Ag2RhI6 (R-3) / HSE06+D3(BJ) / calculated E_g: 0.0 eV
V5Cr4Zn (P4/mmm), (101) face, 11.4 Å thick film / HSE12s (remark: doubtful: it includes the strain energy of another functional's geometry) / surface energy γ: 3.0 J/m²
D019 Ni3In, platinum at the nickel position, on 1 of 18 sublattice sites / vdW-DF-C09 (remark: doubtful: it includes the strain energy of another functional's geometry) / substitutional energy: -0.4 eV
WPt2Ni, slab model of the (100) surface, approximately 10 Å in thickness, {110}-oriented in the parent tetragonal frame, manganese in place of the outermost nickel / HSE06 / E_vac − E_F: 5.0 eV
YbBr2 (Pnnm), (110) face, 9.3 Å thick film / r2SCAN / surface energy γ: 0.2 J/m²
SrIrIn2 (Cmcm) / HSE06 / calculated E_g: 0.0 eV
Mn3Fe4 (C2/m), (110) surface, 7.6 Å film / LDA (remark: doubtful: it includes the strain energy of another functional's geometry) / surface energy γ: 3.5 J/m²
Zr3NbTe8 (R-3m) / HSE06+D3(BJ) / electronic DOS in a window of about ±0.4 eV centered on the Fermi energy: 0.339 states/eV per atom
Sr2Ag3ZnAl4 (C222), indium at the silver position (4-fold site), on 1 of 9 sublattice sites / r2SCAN / electronic DOS in a window of about ±0.4 eV centered on the Fermi energy: 0.421 states/eV per atom
Ga5Sb3Se3 (Pmm2) / r2SCAN / atomic volume: 28 Å³/atom
BaGaSbF (P4/nmm), (100) face, 7.2 Å thick film / r2SCAN+D3(BJ)-ATM+SOC / surface energy γ: 0.5 J/m²
La2Rh3PtP4 (C222), neutral platinum-on-rhodium antisite defect (4-fold site), 30 atoms per supercell, pure elements as reference / PBEsol / formation enthalpy: 0.1 eV
PdNi4 (I4/mmm), (110) face, 9.0 Å thick film / r2SCAN / E_vac − E_F: 4.9 eV
FeAlSi (I4mm), neutral iron monovacancy, supercell of 27 atoms / HSE06 / electronic DOS in a window of about ±0.4 eV centered on the Fermi energy: 0.158 states/eV per atom / spin polarization P close to the Fermi level: 55.36 % / total magnetization of the cell: 8.891 μB / maximum atom-resolved spin moment: 1.660 μB
NdZnAsO (P4/nmm) / r2SCAN / atomic volume: 18 Å³/atom
Ti4TaV3Si8 (Pmm2), neutral vanadium-on-titanium antisite defect (site 4 of 4), supercell of 32 atoms / rev-vdW-DF2 / electronic DOS in a window of about ±0.4 eV centered on the Fermi energy: 0.643 states/eV per atom